Computed values

With r²SCAN+rVV10, we obtain for Y₅IrTe₄ (space group R3̄m) a formation enthalpy of -1.41 eV/atom.